DFT results

CdBeSi₂P₄ in I4̄, #82, Be vacancy (V_{Be}), growth conditions giving the lowest defect formation energy; r²SCAN with HSE06 band edges (remark: further charges may be stable); E_f(q = +2, EF = E_VBM) 1.23 eV; E_f(q = +1, EF = E_VBM) 1.71 eV; E_f(q = 0, EF = E_VBM) 2.63 eV; E_f(q = -1, EF = E_VBM) 2.85 eV; E_f(q = -2, EF = E_VBM) 3.45 eV
Sn₂Ag₂Ba in I4/mmm, #139, (103) surface, Ag termination above Sn; r²SCAN; electron work function 3.62 eV
pre-perovskite lead titanate, H interstitial (Hᵢ); r²SCAN with HSE06 band edges (remark: further charges may be stable); (+/-) level relative to the valence band maximum 2.97 eV; (+/-) level's depth below the conduction band minimum 0.55 eV
Hf₅C₄N in Immm, #71, dilute O on the N site (O_{N}); r²SCAN; enthalpy of dissolution per solute atom at saturation -0.04 eV; ΔV 0.7 Å³ per solute atom
sapphire (alumina), Si–La defect pair (Si_{Al}–La_{Al}); r²SCAN; metastable (+/0) level relative to the valence band maximum 6.62 eV; metastable (0/-) level relative to the valence band maximum 5.70 eV; metastable (-/2-) level relative to the valence band maximum 6.75 eV
Mg2TeS in P3m1, Dy on Mg's site, site 1a at 0 0 0; r²SCAN+rVV10 with HSE06 band edges (remark: further charges may be stable; 4f levels left out); (+/0) level relative to the valence band maximum 2.25 eV; (+/0) level's depth below the conduction band minimum 0.15 eV
Rh₃YC in Pm3̄m, #221, (110) surface, half a plane of Rh termination above YRhC; r²SCAN; electron work function 3.77 eV
4H-silicon carbide in P6₃mc, #186, Mg–Cl defect pair (Mg_{Si}–Cl_{C}); r²SCAN; association energy for (Cl_{C}-Mg_{Si})⁺ formed from Cl_{C}³⁺ + Mg_{Si}²⁻ (positive if bound) 3.77 eV; association energy for (Cl_{C}-Mg_{Si})⁰ formed from Cl_{C}²⁺ + Mg_{Si}²⁻ (positive if bound) 3.11 eV; association energy for (Cl_{C}-Mg_{Si})⁻ formed from Cl_{C}⁺ + Mg_{Si}²⁻ (positive if bound) 2.48 eV
InAgGeTe₄ in I4̄, #82, Cr on the In site (Cr_{In}); r²SCAN+rVV10 with HSE06 band edges; (+/0) level relative to the valence band maximum 0.18 eV; (+/0) level's depth below the conduction band minimum 1.17 eV; (0/-) level relative to the valence band maximum 0.70 eV; (0/-) level's depth below the conduction band minimum 0.65 eV; (-/2-) level relative to the valence band maximum 1.27 eV; (-/2-) level's depth below the conduction band minimum 0.08 eV
Cd2Si2AsP3 in C2, O on As's site; r²SCAN with HSE06 band edges (remark: further charges may be stable); zero-phonon line energy E_ZPL for capture of a hole by the defect with charge -1 1.52 eV; relaxation energy for hole capture in charge state -1 0.82 eV; average phonon energy ⟨ħω⟩ for hole trapping at a defect of charge -1 24 meV; HR factor S, lower limit (h⁺ capture, charge state -1) 34.0; classical NMP hole-capture barrier (initial charge state -1) 0.15 eV; emission peak energy for radiative hole capture in charge state -1 0.69 eV
ZrMnTe₄ in P2/m, #10; r²SCAN+rVV10; exfoliation energy per unit area 21.0 meV/Å²; exfoliation energy 93 meV atom⁻¹; N(EF) of the monolayer 0.46 per eV per atom; work function of the layer 5.12 eV; net moment μ_net of the free-standing layer 3.25 μB per formula unit
GaZn₂AgSe₄ in I4̄2m, #121, Zn vacancy (V_{Zn}); r²SCAN with HSE06 band edges; (2+/0) level relative to the valence band maximum 0.12 eV; (2+/0) level's depth below the conduction band minimum 1.72 eV; (0/-) level relative to the valence band maximum 0.30 eV; (0/-) level's depth below the conduction band minimum 1.54 eV; (-/2-) level relative to the valence band maximum 0.49 eV; (-/2-) level's depth below the conduction band minimum 1.35 eV